First-principles data

RPBE gives the Si–Sn complex (Si_Ge–Sn_Ge) in alpha-Ge (at the measured lattice, charge 0, C3v symmetry) a mean Si–Ge distance over 3 neighbors of the defect Si atom in a 64-site cell with one k-point of 2.386 Å.